DFT results

compound & symmetry & functional & computed band gap [eV] \\
\hline
tetragonal CsV2HSe2 & P4/mmm & r2SCAN+rVV10 & 0.39 \\